Simulation summary

At the HISS+SOC level, the (100) surface of CaGa2SiN4 (I-42m) (12.3 Å film) (remark: doubtful: it includes the strain energy of another functional's geometry) shows a specific surface energy of 2.54 J/m².
At the HSE06 level, the (10-11) face of Sc4IrCo2 (R-3m, #166) (11.2 Å film) (remark: doubtful: it includes the strain energy of another functional's geometry) shows a specific surface energy of 1.65 J/m².